Task: estimate the mBJ result for Y2InGaAl3N7 (Cm) (remark: doubtful).
Answer: directional harmonic mean hole mass ⟨1/m$_h$*⟩⁻¹ 3.089 m_e

Q: What does r2SCAN give for LuScCF$_2$ (C2/m) (remark: doubtful)?
A: The directional harmonic mean hole mass ⟨1/m$_h$*⟩⁻¹ is 1.263 m_e.

Q: What does TASK give for Sr$_2$HfPbO$_6$ (P2$_1$/c) (remark: doubtful)?
A: The directional harmonic mean hole mass ⟨1/m$_h$*⟩⁻¹ is 1.107 m_e.

Task: estimate the r2SCAN result for Sc$_3$Ag$_3$Te$_4$Se$_2$ (C2/m).
Answer: directional harmonic mean hole mass ⟨1/m$_h$*⟩⁻¹ 0.257 m_e, G$_{Hill}$ 20.61 GPa, VRH-averaged elastic modulus E 55.28 GPa, energy of mixing ΔE$_{mix}$ (reference states: ScAgTe$_2$ and ScAgSe$_2$, both in space group P-3m1) 6.750 meV atom⁻¹, Poisson's ratio from the Hill-averaged bulk and shear moduli 0.341 and aggregate compressional wave velocity V$_P$ 3.702 km/s

Q: What does AK13 give for Pb2TeO5 (C2/m)?
A: The directional harmonic mean hole mass ⟨1/m$_h$*⟩⁻¹ is 1.752 m_e.

Task: estimate the r2SCAN+D3(BJ) result for CuBiO$_2$ (C2/m) (remark: doubtful).
Answer: directional harmonic mean hole mass ⟨1/m$_h$*⟩⁻¹ 2.128 m_e

Task: estimate the r2SCAN result for Sr$_3$In$_3$Sn$_2$GeH$_3$ (R3).
Answer: directional harmonic mean hole mass ⟨1/m$_h$*⟩⁻¹ 0.108 m_e, G$_{Hill}$ 29.26 GPa, VRH-averaged elastic modulus E 71.02 GPa, energy of mixing ΔE$_{mix}$ (reference states: SrInGeH and SrInSnH, both in space group P3m1) 1.846 meV atom⁻¹, Poisson's ratio from the Hill-averaged bulk and shear moduli 0.214 and aggregate compressional wave velocity V$_P$ 3.879 km/s

Task: estimate the MS2 result for Ga2TeSe (P3m1).
Answer: directional harmonic mean hole mass ⟨1/m$_h$*⟩⁻¹ 0.281 m_e